According to HSE06-D3(BJ)//r2SCAN+rVV10 with a CCSD(T) cluster correction, the etch step (*NH)SiF3 + HCl(g) → *NH2 + SiClF3(g) (HCl breaking the last Si-N back bond) on α-cristobalite SiO2 cut along the (101) plane and hydroxylated to 4.9 Q³ Si–OH groups per nm² (1.63 nm² cell) (remark: not checked against measurements; the reference surface relaxed to a lower form) has an E_ads = E(surface + reactant) − E(surface) − E(reactant) of -0.39 eV, an energy of reaction for infinitely separated reactants and products of 0.08 eV, a reaction energy from separated reactants to adsorbed products of -0.22 eV and a desorption energy of the gas-phase product of 0.31 eV.